Computed values

optB86b-vdW predicts that the (100) surface of IrPtGeSi (Pmn21) (10.8 Å film) (remark: doubtful: it includes the strain energy of another functional's geometry) has a surface energy of 1.97 J/m².
PBEsol predicts that the Pt2SeTe3 (010) surface (Cm, monoclinic) (slab thickness = 4.0 Å) has a surface energy of 0.65 J/m².
WC predicts that the (010) surface of TiNbMo2 (Imm2) (6.6 Å film) (remark: doubtful: it includes the strain energy of another functional's geometry) has a surface energy of 2.72 J/m².
LDA predicts that the MgCdTe2 (11-20) surface (P3m1, trigonal) (slab thickness = 4.6 Å) has a surface energy of 0.36 J/m².
WC gives the cubic lanthanum dihydride (110) surface (slab thickness = 9.9 Å) a surface energy of 1.00 J/m².
SevenNet-l3i5 (machine-learned potential) predicts that the Cu2Co (001) surface (I4/mmm, tetragonal) (slab thickness = 5.6 Å) has a surface energy of 1.26 J/m².
LDA predicts that the (010) surface of GaAl3As4 (Cm) (8.0 Å film) has a surface energy of 0.79 J/m².
PBEsol predicts that the delta-Al3Ni2 (10-10) surface (P-3m1, trigonal) (slab thickness = 3.5 Å) (remark: doubtful: it includes the strain energy of another functional's geometry) has a surface energy of 2.37 J/m².
EAM (force field) predicts that the (110) surface of TiAgAl2 (P4/mmm) (4.1 Å film) has a surface energy of 1.10 J/m².
r²SCAN predicts that the TiHfSi2 (110) surface (P2_1/m, monoclinic) (slab thickness = 6.0 Å) (remark: doubtful: it includes the strain energy of another functional's geometry) has a surface energy of 2.16 J/m².
PBEsol gives the BTaO4 (110) surface (I4_1/amd, tetragonal) (slab thickness = 8.8 Å) a surface energy of 1.71 J/m².
PET-MAD-S 1.6 (machine-learned potential) gives the AlInPt (110) surface (F-43m, cubic) (slab thickness = 11.0 Å) a surface energy of 1.10 J/m².
PBEsol predicts that the orthorhombic SnPd (100) surface (slab thickness = 12.3 Å) has a surface energy of 1.40 J/m².
PBEsol predicts that the GaInN2 (11-20) surface (P3m1, trigonal) (slab thickness = 5.0 Å) has a surface energy of 1.51 J/m².
PBE gives the rock-salt lithium chloride (110) surface (slab thickness = 9.1 Å) a surface energy of 0.31 J/m².
PBEsol gives the AlIn3P4 (11-20) surface (P3m1, trigonal) (slab thickness = 6.1 Å) a surface energy of 0.70 J/m².